At the r²SCAN+rVV10 level, monoclinic (P21/c) Hf0.5Zr0.5O2 with In on 3.12% of the cation sites and Ta on 3.12% of the cation sites (stress-free, one quasi-random Hf15Zr15InTaO64 cell) (remark: not checked against measurements) shows an energy referenced to the polar Pca21 structure of -36.2 meV per formula unit.

According to B2GP-PLYP-D3(BJ)//ωB97X-D3(BJ), the gas-phase dissociative electron attachment e⁻ + AlCl(NHMe) → AlCl⁻ + NHMe (remark: not checked against measurements) has a thermochemical threshold at 0 K of 2.12 eV.

According to optB88-vdW//rev-vdW-DF2, the reaction SiCl* → Cl* + Si* on Si-terminated C49-TiSi2(021) (axes a < c < b) (remark: the same calculation in rev-vdW-DF2 missed its lab check) has an activation barrier relative to the adsorbed reactant of 0.74 eV.

At the transition-state theory on r²SCAN+rVV10 level, the reaction OH* + BuCCH → C6H9* + H2O (BuCCH = 1-hexyne) on amorphous Al2O3 with 7.2 OH per nm² (1.11 nm² cell, gas at 10 Pa) (remark: not checked against measurements; one patch of a glass that a learned potential made; the slab has a lower form) shows an Ea for desorption of the gaseous product (Arrhenius, 250 °C) of 1.07 eV, a lg(A/s⁻¹), desorption of the gaseous product, T = 250 °C of 16.7 and a log10(k_des/s⁻¹) of the gaseous product at 250 °C of 6.5.

According to CCSD(T)//ωB97X-D3(BJ), the gas-phase dissociative electron attachment e⁻ + BHMeCl → BMeCl⁻ + H (remark: not checked against measurements) has a thermochemical threshold at 0 K of 3.73 eV.

At the rev-vdW-DF2 level, CH3F adsorbed on tetragonal MoSi2(110) with mixed Mo/Si termination (remark: this method missed its lab check on binding energies) shows a ΔG of adsorption at 200 °C and a pressure of 10 Pa, harmonic adsorbate model of 0.65 eV, a ΔG of adsorption at 300 °C and a pressure of 10 Pa, harmonic adsorbate model of 0.86 eV and a ΔG of adsorption at 400 °C and a pressure of 10 Pa, harmonic adsorbate model of 1.07 eV.

According to transition-state theory on r²SCAN+rVV10, dimethylbis(methylcyclopentadienyl)hafnium adsorbed on a full inhibitor layer of acetic acid (bound by AcOH + OH* → C2H3O2* + H2O; 6.7 per nm²), less one molecule per cell, on a-HfO2 slab with 6.7 surface OH per nm² (A = 1.19 nm², P = 10 Pa) (remark: not checked against measurements; one patch of a glass that a learned potential made; with estimated vibrations) has a log10 θ_mol,eq (fractional, non-reactive) at 250 °C of -7.6.

At the scalar-relativistic r²SCAN level, a single gas-phase pair of neutral Cd and Tl atoms (lowest-energy electronic solution found, classical scattering integral over the repulsive part of the pair potential, Cd impact on Tl at rest, energy as E_lab) (remark: not checked against measurements) shows a −(1/N)(dE/dx)_n at E = 155 eV of 416 eV Å², a −(1/N)(dE/dx)_n at E = 465 eV of 820 eV Å², a −(1/N)(dE/dx)_n at E = 1550 eV of 1570 eV Å² and a −(1/N)(dE/dx)_n at E = 4650 eV of 2640 eV Å².

According to rev-vdW-DF2, SiClF3 adsorbed on Si-terminated PtSi(011) (axes b < a < c) (remark: this method missed its lab check) has an Ead (negative = bound) of -0.27 eV and a formation energy referenced to gas-phase HF, SiH4, HCl and H2 of -4.91 eV.

At the LAK + Boltzmann transport with a constant mean free path level, the potassium boride KB6 in Pm-3m (r2SCAN-relaxed structure) (remark: the same calculation in r2SCAN missed its lab check) shows an ordinary Hall effect (OHE) coefficient at 295 K (weak field, negative for electrons) of 3.42 ×10⁻¹⁰ m³/C.

At the LAK on r²SCAN geometries level, an H atom (neighbours In at 1.87 Å (which has 4 O), Zn at 1.88 Å (3 O), Zn at 2.23 Å (4 O); nearest O at 2.46 and 2.58 Å) at an O vacancy holding one H (charge +1; as H on metal; the missing O was bonded to 2 In and 2 Zn; nearest metals In at 2.0 Å, Zn at 2.2 Å, Zn at 2.2 Å, In at 2.6 Å and Zn at 3.2 Å) in amorphous InGaZnO4 (remark: such values missed their lab check, which had only other elements; a learned potential made the glass) shows a ²H QCC (C_Q) of -0.035 MHz and an EFG tensor asymmetry of 0.81.

According to ωB97M-V//ωB97X-D3(BJ), the gas-phase dissociative ionization e⁻ + 1-C6H12 → CH2CHCH2CH2⁺ (rearranged) + C2H5 + 2 e⁻ (parent molecule: 1-hexene) has a thermochemical threshold at 0 K of 10.28 eV.

According to rev-vdW-DF2, atomic hydrogen incorporated interstitially just below the (10-10)-oriented Ru surface (1.4 H nm⁻², minimum-energy site for 2.15 Å ≤ depth ≤ 4.3 Å) has a maximal displacement magnitude among host atoms of 0.06 Å and an energy cost of distorting the host lattice of 0.10 eV.

According to rev-vdW-DF2, adsorbed Ti[CH3CH(CH3)O]4 on the aluminum-terminated (110) surface of Al3Ti has a shortest bond from adsorbate Ti to surface Ti of 2.77 Å, a smallest bond length between Ti of the adsorbate and Al of the surface of 2.89 Å, a smallest bond length between O of the adsorbate and Al of the surface of 1.88 Å, a carbon–carbon bond length in the adsorbate of 1.52 Å, a length of the longest Ti-O bond within the adsorbed species of 2.06 Å and a C-O bond length of the adsorbed species of 1.45 Å.

At the r²SCAN + T-matrix and Boltzmann transport level, interstitial H in 3C-SiC in F-43m (charge +1, no free-carrier scattering, 1e20 defects/cm³) (remark: this method missed its lab check on dopants that give free carriers; the defect's scattering is probably a little low; rough, as an atom is too loosely held to be harmonic; its structure depends on the supercell's size) shows an average rate of phonon scattering by defects at 2 THz of 730 ns⁻¹, an average rate of phonon scattering by defects at 3 THz of 13 ns⁻¹, an average rate of phonon scattering by defects at 4 THz of 10 ns⁻¹, an average rate of phonon scattering by defects at 6 THz of 92 ns⁻¹, an average rate of phonon scattering by defects at 8 THz of 28 ns⁻¹ and an average rate of phonon scattering by defects at 12 THz of 65 ns⁻¹.

According to r²SCAN, one F atom replacing one O atom in amorphous In-Ga oxide (In:Ga atomic ratio 3:1) (fourfold O site in the pristine host with Ga at 1.97 Å and In at 2.12, 2.19 and 2.32 Å, EF = EC, ½F2 and ½O2 as references) (remark: a learned potential made the glass; not checked against measurements; one site in one model; in a larger cell the conduction band may take its electrons) has an E^f (q = -1) of 0.92 eV.

At the r²SCAN+rVV10 level, BiPh3 adsorbed on α-cristobalite SiO2(101) with 4.9 single silanols per nm² (coverage 0.61 × 10¹⁴ cm⁻², molecular state) shows a net charge of the adsorbed species by Bader partitioning of 0.10 e and a vacuum level shift ΔE_vac due to adsorption of -0.36 eV.

According to HSE06 ΔSCF, a Ge atom (bonded to 3 Si at 2.37 to 2.42 Å and 1 Ge at 2.38 Å; 3.9 Å from the defect's centre; 4.9 Å into the Si0.75Ge0.25 from the interface) at a Si vacancy (charge -2; 4.8 Å into the Si0.75Ge0.25 from the interface) in a stack of SiO2/Si0.75Ge0.25(001) strained to Si (remark: atoms' shifts narrowly missed their lab check; one small model of the interface; the alloy is an ordered stand-in) has a ΔBE (Ge 2p, same atom, with defect minus without) of -1.00 eV.

According to r²SCAN, H_i near the HfO2/SiO2/Si0.75Ge0.25(001) interface (Si0.75Ge0.25 strained to Si) (bottom (001) Si0.75Ge0.25/SiO2 interface #4, site 6.6 Å into Si0.75Ge0.25, 2-fold coordinated to Si at q = +1, 1-fold to Si at q = -1) (remark: one site in one model; a metastable level in HSE06; the same calculation in HSE06 missed its lab check) has an ε(+1/0) − E_VBM, Si0.75Ge0.25 of 0.37 eV and an ε(0/-1) − E_VBM, Si0.75Ge0.25 of 0.24 eV.

At the rev-vdW-DF2 level, the surface reaction cyclo[C(CCH2)CHCH(O)CHCHCH](ads) → cyclo[C(CCH)CHCH(O)CHCHCH](ads) + H(ads) on Mo(111) (remark: this method missed its lab check) shows an activation barrier relative to the adsorbed reactant of 0.43 eV.

At the transition-state theory on optB88-vdW//r²SCAN+rVV10 level, the reaction Ru(tmm)(CO)3 → Ru(tmm)(CO)2* + CO* (Ru(tmm)(CO)3 = tricarbonyl(trimethylenemethane)ruthenium) at a full inhibitor layer of trimethoxy(propyl)silane (bound by Si(nPr)(OMe)3 → SiC6H15O3* + ½ H2; 1.8 per nm²) on clean platinum (111) surface (A = 1.67 nm², P = 10 Pa) (remark: not checked against measurements; from a constrained structure, not a true saddle; the inhibitors move aside, over an unknown barrier; the top may be a constrained point on the way into the layer; with estimated vibrations) shows an Arrhenius activation energy of the surface reaction starting from the adsorbed state at 250 °C of 0.01 eV, a common logarithm of the forward reaction rate coefficient (per second, from the adsorbed state) at 250 °C of 11.9, a log10 of the reverse rate constant in s⁻¹ at 250 °C of 13.0 and a log10 of the gross forward rate per site in s⁻¹ at 250 °C, not corrected for the reverse reaction of 2.9.

According to r²SCAN, barium-doped HfO2 in the polar Pca2_1 phase, Ba on 3.12% of cation sites with compensating V_O on 1.56% of O sites ((001) layer strained biaxially by +1%, random alloy modelled by a single Hf31BaO63 SQS, no domain walls, long axis as 1 and polarization direction as 3, fluorite taken as the nonpolar reference) (remark: not checked against measurements) has a stiffness coefficient C11 of 293 GPa, a stiffness coefficient C22 of 365 GPa, a stiffness coefficient C33 of 366 GPa, a stiffness coefficient C23 of 112 GPa, a stiffness coefficient C13 of 79 GPa and a stiffness coefficient C12 of 97 GPa.

According to rev-vdW-DF2 with HSE06 band edges, C_i in yttrium aluminum nitride YAl3N4 in Cm (ordered compound, μi set to the pure elements) (remark: a lower state may be missing; not checked against measurements) has an energy of defect formation with the Fermi level at the gap centre of 2.70 eV and a ground-state defect charge for EF − EV = Eg/2 of 2 e.

According to rev-vdW-DF2//r²SCAN+rVV10, the reaction Ge2H6(g) → Ge2H5* + H* (dissociative adsorption) at neighbouring atoms of two dimers in one row (bare Ge and bare Ge) on 2×1-reconstructed clean Ge(001) (2.56 nm² supercell) (remark: not checked against measurements) has an adsorption energy of the reactant before it reacts (negative values mean binding) of -0.51 eV and an energy change on going from the separated reactants to the product of -1.32 eV.

At the r²SCAN+rVV10//rev-vdW-DF2 level, the reaction CNH2* → CNH* + H* on Ni(111) (remark: not checked against measurements) shows a ΔE of reaction with adsorbates at infinite separation of 0.10 eV.

At the LC-ωPBE-D3(BJ)/SMD//B3LYP-D4 level, the aqueous cleavage of the Si-O bond of Si(CH3)(OH)2-OSi(OH)3 (a cluster model of a low-k organosilicate) by HF (3 further explicit waters, etchant at 1 mol/L, an alternative to the lowest path found, associative path) (remark: this method missed its lab check) shows a maximum Gibbs energy rise from the reactants or any minimum to a later transition state at 25 °C of 78.3 kJ mol⁻¹.

At the transition-state theory on r²SCAN+rVV10 level, a single cobalt adatom at the B-type step edge, with its triangular microfacet, on copper (111) (remark: this method missed its lab check on barriers; the prefactor is assumed, and may be tenfold off; only a scale, as the barrier is under 3 kT) shows an exchange rate per path for step descent at 400 °C of 1.6e+11 s⁻¹.

According to r²SCAN+rVV10, yttrium-doped Hf0.5Zr0.5O2 in the polar Pca2_1 phase, Y on 6.25% of cation sites with compensating V_O on 1.56% of O sites ((111) film, -3% biaxial strain, one Hf15Zr15Y2O63 SQS) has an effective coordination number (ECN) of O of 3.4 and an average bond length lav of O of 2.118 Å.

According to GGA-PBEsol, a 4-atom Al cluster on bare MgO(100) (unreacted with the surface) (remark: the same calculation in r2SCAN+rVV10 missed its lab check) has an energy of the heaped or upright form less the flat-lying form of 0.72 eV.

According to r²SCAN, Cu-for-Si substitution at the (114)[1-10] symmetric tilt grain boundary in WSi2 with the C11b structure (replacing silicon 1.7 Å from the grain-boundary plane, one solute atom for every 0.82 nm²) (remark: not checked against measurements) has a bulk-to-segregation-site energy difference for the solute, substitutional in bulk WSi2 as reference (negative = exothermic segregation) of -0.86 eV.

At the transition-state theory with Eckart tunneling on ωB97M-V//ωB97X-D3(BJ) level, the gas-phase abstraction Ir(acac)(CO)2 + OH → Ir(CH3C(O)CHC(CH2)O)(CO)2 + H2O (acac: acetylacetonate) (remark: not checked against measurements) shows a common logarithm of the high-pressure limiting rate coefficient in cm³ molecule⁻¹ s⁻¹ at 100 °C of -13.1, a common logarithm of the high-pressure limiting rate coefficient in cm³ molecule⁻¹ s⁻¹ at 200 °C of -13.0, a common logarithm of the high-pressure limiting rate coefficient in cm³ molecule⁻¹ s⁻¹ at 300 °C of -12.9 and a common logarithm of the high-pressure limiting rate coefficient in cm³ molecule⁻¹ s⁻¹ at 400 °C of -12.8.

According to r²SCAN+rVV10, aluminum-doped Hf0.5Zr0.5O2 in the polar Pca2_1 phase, Al on 6.25% of cation sites with compensating V_O on 1.56% of O sites ((111) layer strained biaxially by -1%, random alloy modelled by a single Hf15Zr15Al2O63 SQS, no domain walls, long axis as 1 and polarization direction as 3, fluorite taken as the nonpolar reference) has an e33 (clamped-ion) of 0.56 C/m², an internal-strain term of e33 of -2.52 C/m² and a C33 (clamped-ion) of 461 GPa.